YOs₂Si₂ (yttrium osmium silicide) (I4/mmm), (1 0 0) surface, 6.2 Å slab by hybrid DFT (HSE06) → work function φ 4.54 eV
Y2RuF2 (I4/mmm), (100) surface, 12.2 Å film by DFT (PBEsol) → work function φ 3.36 eV
Ti₃NbRu₄ intermetallic (P4/mmm), (1 1 0) surface, 6.5 Å slab by DFT (r2SCAN) → work function φ 4.59 eV
Ni₃GeSi, (11-20)-oriented slab, film thickness ~8 Å, plane indexed on the ordered lattice, Ti replacing the outermost Ge atoms by DFT (PBEsol) → work function φ 4.87 eV
LaSnSe (lanthanum tin selenide) (I4/mmm), (1 0 0) surface, 8.4 Å slab by DFT (PBEsol) → work function φ 4.35 eV
VFe₂Pt₂ intermetallic (C2/m), (1 0 0) surface, 8.9 Å slab by DFT (PBEsol) (remark: doubtful) → work function φ 4.48 eV
Ti₂Ru₅Al₃ intermetallic (P2/m), (1 1 0) surface, 8.3 Å slab by HISS → work function φ 3.62 eV
MnRh₅In₄ intermetallic (P4/mmm), (1 1 0) surface, 4.5 Å slab by HSE03 (remark: doubtful) → work function φ 4.41 eV
MgYNi₂Ga₂ intermetallic (P-3m1), (11-20) surface, 6.2 Å slab by DFT (r2SCAN) → work function φ 4.20 eV
Co4Pt4Ni (I4/mmm), (100) surface, 7.9 Å film by DFT-LDA → work function φ 5.27 eV
VCoSi (vanadium cobalt silicide) (R-3m), (11-20) surface, 3.7 Å slab by DFT (r2SCAN) (remark: doubtful: the cells may be in different spin or electronic states, so their differences needn't come from the stated change) → work function φ 4.03 eV
WIrO₄ (tungsten iridium oxide) (Cmmm), (0 1 0) surface, 10.0 Å slab by DFT-LDA → work function φ 4.73 eV